The (010) surface of NH4BePO4 in Pna21 (ending in H over O, H and N) was studied in r2SCAN meta-GGA, where its filled surface states above valence top equals 0.17 eV, its empty surface states below conduction bottom equals 0.11 eV and its tensile surface stress averaged over directions equals -0.1 N/m.

Within r2SCAN+U, BaMnP2O7 (010) in P2_1/c (outermost layer P, subsurface O) is found to have a filled surface states above valence top of 0.96 eV and a tensile surface stress averaged over directions of -0.5 N/m.

Within r2SCAN meta-GGA, the (10-2) surface plane of BaVO2(PO4) in P2_1/c (outermost layer O, subsurface O) is found to have a filled surface states above valence top of 0.15 eV, an empty surface states below conduction bottom of 0.10 eV and a tensile surface stress averaged over directions of 1.2 N/m.

Within r2SCAN+rVV10, Y2MnSe4 (111) in Fd-3m (outermost layer half a layer of Y, subsurface Mn) is found to have a filled surface states above valence top of 0.45 eV and a tensile surface stress averaged over directions of 0.2 N/m.

Within r2SCAN meta-GGA, Ca2MgMoO6 (10-1) in P2_1/c (outermost layer O, subsurface O and O) is found to have a filled surface states above valence top of 1.34 eV and a tensile surface stress averaged over directions of 2.0 N/m.

Within r2SCAN+U, VSiO3 (010) in C2/c (outermost layer VO2, subsurface VSi2O2) is found to have a filled surface states above valence top of 0.19 eV, an empty surface states below conduction bottom of 0.94 eV and a tensile surface stress averaged over directions of 0.9 N/m.

scheelite ThGeO4 (001) (outermost layer 2 O, subsurface ThGe) was studied in r2SCAN meta-GGA, where its filled surface states above valence top equals 0.34 eV and its tensile surface stress averaged over directions equals 2.1 N/m.

Within r2SCAN meta-GGA, xenotime YPO4 (100) in I4_1/amd (outermost layer O, subsurface YPO2) is found to have a filled surface states above valence top of 0.40 eV, an empty surface states below conduction bottom of 0.54 eV and a tensile surface stress averaged over directions of 1.4 N/m.

The (100) surface plane of fresnoite (Ba2TiSi2O8) (outermost layer O, subsurface Ba) was studied in r2SCAN meta-GGA, where its filled surface states above valence top equals 0.64 eV, its empty surface states below conduction bottom equals 0.16 eV and its tensile surface stress averaged over directions equals 1.8 N/m.

Within r2SCAN meta-GGA, the (011) surface of BiAsO4 in P21/c (ending in O over O and BiAs) is found to have a filled surface states above valence top of 0.34 eV and a tensile surface stress averaged over directions of 0.5 N/m.

CaMnF5 (10-2) in C2/c (outermost layer F, subsurface CaMnF3) was studied in r2SCAN+U, where its filled surface states above valence top equals 0.26 eV and its tensile surface stress averaged over directions equals 0.3 N/m.

The (100) surface plane of TiO(SO4) in Pnma (outermost layer O, subsurface S) was studied in r2SCAN meta-GGA, where its filled surface states above valence top equals 0.22 eV and its tensile surface stress averaged over directions equals 0.7 N/m.

Na2Cr2O7 (011) in P-1 (outermost layer O, subsurface O and 2 O) was studied in r2SCAN meta-GGA, where its filled surface states above valence top equals 0.33 eV and its tensile surface stress averaged over directions equals 0.0 N/m.

Within r2SCAN+rVV10, the (110) surface of InTeCl in P21/c (ending in Cl over TeCl) is found to have a filled surface states above valence top of 0.45 eV and a tensile surface stress averaged over directions of -0.2 N/m.

Within r2SCAN meta-GGA, BaZr2F10 (010) in C2/c (outermost layer 2 F, subsurface BaF2) is found to have a filled surface states above valence top of 0.18 eV and a tensile surface stress averaged over directions of 0.3 N/m.

Within r2SCAN meta-GGA, BaZn2Si2O7 (110) in Cmcm (outermost layer 2 O, subsurface Si) is found to have a filled surface states above valence top of 0.51 eV and a tensile surface stress averaged over directions of -0.2 N/m.

The (10-11) surface of BaZn2F6 in P-31m (ending in F over F and Zn) was studied in r2SCAN meta-GGA, where its filled surface states above valence top equals 0.31 eV and its tensile surface stress averaged over directions equals 0.7 N/m.

Within r2SCAN+U, the (100) surface of KNa2FeO3 in Pnma (ending in half a plane of Na4O2 over KFeO) is found to have a filled surface states above valence top of 0.27 eV, an empty surface states below conduction bottom of 1.56 eV and a tensile surface stress averaged over directions of -0.1 N/m.